Calculated properties

Calculations on KZnN3O6 in R3 with GGA-PBEsol yield a total (electronic + ionic) dielectric constant of 8.3. With GGA-PBEsol, we obtain for Na4UO5 in I4/m a total (electronic + ionic) dielectric constant of 11.4.